CaIn₂Sn₂ (space group Cmcm) by DFT-r2SCAN => plasma frequency 5.60 eV, rms Fermi velocity 7.75 ×10⁵ m/s, resistivity times mean free path 13.5 ×10⁻¹⁶ Ω m², lowest plasma frequency 5.30 eV, highest plasma frequency 5.81 eV, resistivity times mean free path along best axis 13.1 ×10⁻¹⁶ Ω m²
ordered Fe₃Ga₀.₂Al₀.₈ (space group P4/mmm) by DFT-r2SCAN => plasma frequency 3.54 eV, rms Fermi velocity 3.87 ×10⁵ m/s, resistivity times mean free path 17.1 ×10⁻¹⁶ Ω m², lowest plasma frequency 3.23 eV, highest plasma frequency 3.68 eV, resistivity times mean free path along best axis 15.4 ×10⁻¹⁶ Ω m²